formula  case  theory  remark  result
substitutional B at a top-layer Al site of the Al/Rh-terminated RhAl(110) surface  -  rev-vdW-DF2  -  Δz of B from the topmost clean-surface atoms (positive outward) -0.60 Å; off-center displacement of B 0.80 Å; distance from the boron atom to its nearest rhodium neighbor 2.12 Å; distance from the boron atom to its nearest aluminum neighbor 2.35 Å; B Bader charge -0.03 e; maximum atomic displacement d_max in the host 0.11 Å
Si-terminated TaSi2(10-12) with one Si atom in the surface plane replaced by B  -  rev-vdW-DF2  -  Δz of B from the topmost clean-surface atoms (positive outward) -0.70 Å; off-center displacement of B 0.74 Å; distance from the boron atom to its nearest silicon neighbor 2.11 Å; distance from the boron atom to its nearest tantalum neighbor 2.35 Å; B Bader charge -1.10 e; maximum atomic displacement d_max in the host 0.10 Å
subsurface interstitial B under the Pt(111) surface  2.1 B atoms/nm², most stable site up to 2.15 Å deep  rev-vdW-DF2  -  Δz of B from the topmost clean-surface atoms (positive outward) -0.93 Å; distance from the boron atom to its nearest platinum neighbor 2.08 Å; B Bader charge 0.64 e
B in place of one Rh atom 1.8 Å below the Rh(100) surface  B relaxes off the site  rev-vdW-DF2  -  Δz of B from the topmost clean-surface atoms (positive outward) -0.21 Å; off-center displacement of B 1.61 Å; distance from the boron atom to its nearest rhodium neighbor 2.01 Å; B Bader charge 0.37 e; maximum atomic displacement d_max in the host 0.10 Å
Al-terminated Al3Ta(110) surface with one Al atom at 1.1 Å depth replaced by B  -  rev-vdW-DF2  -  Δz of B from the topmost clean-surface atoms (positive outward) -1.09 Å; off-center displacement of B 0.04 Å; distance from the boron atom to its nearest tantalum neighbor 2.58 Å; distance from the boron atom to its nearest aluminum neighbor 2.66 Å; B Bader charge -1.00 e; maximum atomic displacement d_max in the host 0.14 Å
Si-terminated CoSi2(111) with one Si atom in the surface plane replaced by B  -  rev-vdW-DF2  -  Δz of B from the topmost clean-surface atoms (positive outward) -0.66 Å; off-center displacement of B 0.66 Å; distance from the boron atom to its nearest cobalt neighbor 2.10 Å; distance from the boron atom to its nearest silicon neighbor 2.31 Å; B Bader charge -0.32 e; maximum atomic displacement d_max in the host 0.10 Å
the transition state for diffusion of B into the Al/Sc-terminated Al3Sc(111) surface  1.1 B atoms/nm², between its most stable site on the surface and that up to 2.15 Å deep  rev-vdW-DF2  -  Δz of B from the topmost clean-surface atoms (positive outward) -0.85 Å; distance from the boron atom to its nearest aluminum neighbor 2.10 Å; distance from the boron atom to its nearest scandium neighbor 2.35 Å; B Bader charge -2.05 e
B in place of one Al atom 4.0 Å below the Al-terminated Al3Ti(110) surface  -  rev-vdW-DF2  -  Δz of B from the topmost clean-surface atoms (positive outward) -3.99 Å; off-center displacement of B 0.03 Å; distance from the boron atom to its nearest titanium neighbor 2.41 Å; distance from the boron atom to its nearest aluminum neighbor 2.86 Å; B Bader charge -1.23 e; maximum atomic displacement d_max in the host 0.33 Å
atomic B on the Al-terminated θ-CuAl2(001) surface  boron in the energetically favored site, area density 1.4 nm⁻²  rev-vdW-DF2  -  Δz of B from the topmost clean-surface atoms (positive outward) 0.82 Å; distance from the boron atom to its nearest copper neighbor 2.09 Å; distance from the boron atom to its nearest aluminum neighbor 2.17 Å; B Bader charge -2.26 e
Ni/Si-terminated NiSi(111) with B at the transition state for inward diffusion  axes b < a < c, 1.3 B atoms/nm², between its most stable site up to 2.15 Å deep and that 2.15 to 4.3 Å deep  rev-vdW-DF2  the saddle leads to a state with a displaced host atom  Δz of B from the topmost clean-surface atoms (positive outward) -2.42 Å; distance from the boron atom to its nearest silicon neighbor 1.99 Å; distance from the boron atom to its nearest nickel neighbor 2.01 Å; B Bader charge -0.96 e
one B dopant at a first-layer Ru lattice site of the Ru(10-10) slab  -  rev-vdW-DF2  -  Δz of B from the topmost clean-surface atoms (positive outward) -0.55 Å; off-center displacement of B 0.55 Å; distance from the boron atom to its nearest ruthenium neighbor 2.20 Å; B Bader charge -0.18 e; maximum atomic displacement d_max in the host 0.11 Å
atomic boron on Mo(110)  boron in the energetically favored site, area density 1.8 nm⁻²  rev-vdW-DF2  -  Δz of B from the topmost clean-surface atoms (positive outward) 1.27 Å; distance from the boron atom to its nearest molybdenum neighbor 2.09 Å; B Bader charge -0.62 e
B in place of one Ni atom 3.8 Å below the Ni-terminated δ-Ni2Si(100) surface  axes b < a < c, B relaxes off the site  rev-vdW-DF2  -  Δz of B from the topmost clean-surface atoms (positive outward) -1.93 Å; off-center displacement of B 1.85 Å; distance from the boron atom to its nearest nickel neighbor 2.05 Å; distance from the boron atom to its nearest silicon neighbor 2.26 Å; B Bader charge -0.23 e; maximum atomic displacement d_max in the host 0.85 Å